Simulation summary

- Cs$_3$At$_2$IBr$_3$Cl$_3$ in Cm, no. 8: M11 calculated smallest direct gap 7.674 eV